{"compound": "the gas-phase dissociation Ga(C5Me5)Me⁺ → GaMe + C5Me5⁺", "method": "ωB97M-V//ωB97X-D3(BJ)", "remark": "not checked against measurements", "dissociation energy at 0 K [eV]": 3.03}
{"compound": "reaction 9 CoSi2(s) + CoCp(CO)2(g) → 10 CoSi(s) + SiO2(s) + 7 SiC(s) + 5/2 H2(g)", "method": "optB88-vdW//rev-vdW-DF2", "remark": "this method missed its lab check, putting depositions too far uphill", "electronic reaction energy [eV]": -10.26, "reaction free energy with each gas at 1 bar (200 °C) [eV]": -10.53, "reaction free energy with each gas at 1 bar (300 °C) [eV]": -10.50, "reaction free energy with each gas at 1 bar (400 °C) [eV]": -10.44}
{"compound": "zincblende carborundum", "system": "lithium atom occupying a carbon lattice site, charge +3, Li relaxed off the site, like an interstitial beside a vacancy, no free-carrier scattering, 1e20 defects/cm³", "method": "PBEsol (partly with r2SCAN force constants) + T-matrix and Boltzmann transport", "remark": "the same calculation in r2SCAN missed its lab check on dopants that give free carriers; the defect's scattering is probably a little low; from a small supercell, whose images affect the defect strongly", "mean phonon-defect scattering rate from the force-constant change alone (2 THz) [ns⁻¹]": 0.57, "mean phonon-defect scattering rate from the force-constant change alone (3 THz) [ns⁻¹]": 4.5, "mean phonon-defect scattering rate from the force-constant change alone (4 THz) [ns⁻¹]": 36, "mean phonon-defect scattering rate from the force-constant change alone (6 THz) [ns⁻¹]": 200, "mean phonon-defect scattering rate from the force-constant change alone (8 THz) [ns⁻¹]": 140, "mean phonon-defect scattering rate from the force-constant change alone (12 THz) [ns⁻¹]": 130}
{"compound": "gas-phase dissociative ionization e⁻ + As(OMe) → As⁺ + OCH3 + 2 e⁻", "method": "B2GP-PLYP-D3(BJ)//ωB97X-D3(BJ)", "remark": "not checked against measurements; an atom's spin-orbit lowering may be too small", "thermochemical threshold energy at 0 K [eV]": 12.41}
{"compound": "Ta_3 on β-Mo2N-structured tetragonal W2N(001), bare surface", "system": "lowest flat-lying form", "method": "DFT-PBEsol", "remark": "the surface is metastable, as it has a lower form", "shortest Ta-Ta distance within the cluster [Å]": 2.73, "shortest distance to a surface N atom [Å]": 1.99, "net Bader charge on the cluster [e]": 1.02, "net Hirshfeld spin moment on the cluster [μB]": 0.0, "adhesion energy against the free cluster frozen in this shape (positive if bound) [eV]": 16.09}
{"compound": "Σ9 (110) twist grain boundary in bcc W", "method": "PBEsol + Landauer transport", "remark": "the same calculation in r2SCAN missed its lab check", "specific resistance [fΩ m²]": 1.75, "mean electron reflection probability [%]": 60.8, "Landauer conductance per area [×10¹⁵ S/m²]": 0.3467}
{"compound": "(2×1) Si(001) with H termination everywhere else", "system": "band of the antisymmetric B-H stretch of BH2 bonded to two Si (one mode per cell) at the reacting site after the step B2H6(g) → BH3* + BH3(g) (at the two atoms of one dimer (bare Si and bare Si)), 2.4 nm² cell", "method": "DFT-PBEsol", "remark": "not checked against measurements; the product may have lower forms", "infrared intensity (per cell, field normal to the surface) [km/mol]": 0.0}
{"compound": "amorphous InGaZnO4 (cooled at 270 K/ps)", "system": "Zn atom (bonded to 4 O; 3.99 Å from the defect) at an O vacancy (charge 0; the missing O was bonded to 1 In and 2 Ga; nearest metals Ga at 1.4 Å, Ga at 1.5 Å, In at 2.3 Å, In at 3.3 Å and In at 3.7 Å)", "method": "HSE06 on r2SCAN geometries", "remark": "such values missed their lab check; a learned potential made the glass; includes a lasting rearrangement of the glass", "quadrupole coupling C_Q of ⁶⁷Zn [MHz]": 34.4}
{"compound": "neutral Ba atom interacting with a neutral Tl atom in vacuum", "system": "lowest electronic state found", "method": "scalar-relativistic r2SCAN", "highest occupied orbital energy (0.4 Å apart) [eV]": -4.95, "highest occupied orbital energy (0.45 Å apart) [eV]": -3.82, "highest occupied orbital energy (0.5 Å apart) [eV]": -3.70, "highest occupied orbital energy (0.6 Å apart) [eV]": -5.12, "highest occupied orbital energy (0.7 Å apart) [eV]": -3.16, "highest occupied orbital energy (0.8 Å apart) [eV]": -3.24}
{"compound": "Hf(OtBu)4 adsorbed on bare Ru(0001)", "system": "coverage 0.63 per nm², intact", "method": "r2SCAN+rVV10", "net Bader charge on the adsorbate [e]": -0.25, "work function change on adsorption [eV]": -1.66}
{"compound": "gas-phase ion-pair formation e⁻ + Sn(dmamp)2 → Sn(dmamp)⁺ + dmamp⁻ + e⁻", "system": "dmamp: 1-dimethylamino-2-methyl-2-propoxo", "method": "ωB97M-V//ωB97X-D3(BJ)", "remark": "not checked against measurements", "thermochemical threshold energy at 0 K [eV]": 7.47}
{"compound": "gas-phase dissociation SnCl2(NEtMe) → SnCl(NEtMe) + Cl", "method": "r2SCAN-D4//ωB97X-D3(BJ)", "remark": "not checked against measurements", "bond dissociation energy at 0 K [eV]": 2.46}
{"compound": "Pt2Si", "space_group": "I4/mmm", "system": "jump of one host Pt atom into a neighboring Pt vacancy, 2.79 Å jump with fractional vector -0.5, 0.5, 0", "method": "PBEsol + a wind-force scattering model", "remark": "the same calculation in r2SCAN missed its lab check; the scattering model may not suit this case; its sign is often wrong in transition metals; the jump passes through an intermediate minimum", "electron-wind coefficient K, the wind's effective charge times the resistivity (negative if pushed along the electron flow) (current along the jump) [μΩ cm]": -124}
{"compound": "SiCH3/Ir(111)", "method": "rev-vdW-DF2", "shortest bond from adsorbate Si to surface Ir [Å]": 2.34, "C-H bond length within the adsorbate [Å]": 1.10, "C-Si bond length within the adsorbate [Å]": 1.86}
{"compound": "amorphous HfO2 with 6.7 OH per 100 Å² of surface", "system": "reaction C4H10O3P* + H* → C4H10 + HO3P* at a full inhibitor layer of butylphosphonic acid (bound by BuPO3H2 + OH* → PC4H10O3* + H2O; 3.3 per nm²), 1.19 nm² cell", "method": "ωB97M-V//r2SCAN+rVV10", "remark": "r2SCAN+rVV10 missed its lab check on layers' densities and losses; one patch of a glass that a learned potential made; other bonds change too", "activation barrier [eV]": 3.95, "reaction energy (to the adsorbed products) [eV]": 2.64, "reaction energy (to the separated products) [eV]": 3.24, "desorption energy of the gaseous product [eV]": 0.60}
{"compound": "β-Si3N4(0001) termination carrying 6.0 NH2 + 6.0 NH per nm²", "system": "Cl atom (in ClHSi; bonded to Si) of the adsorbed product of the step N-SiH2Cl* + H → N-SiHCl* + H2 (earlier: SiH2Cl2 binds at N-H and loses Cl as HCl), coverage 0.67 per nm²", "method": "PBEsol ΔSCF on r2SCAN+rVV10 geometries", "remark": "its lab check passed, but had no case like this; the product may have lower forms", "core-level Cl 2p3/2 binding energy (from the vacuum level of the adsorbate-free surface, calibrated to one measured line) [eV]": 203.81}